Computed values

When monoclinic hafnium(IV) oxide (P2₁/c) is calculated with PW91 (remark: doubtful: it includes the strain energy of another functional's geometry), the energy of formation is -3.5 eV/atom. Experimentally, it has a formation enthalpy of -1117.6 kJ/mol (monoclinic, 298 K, combustion calorimetry).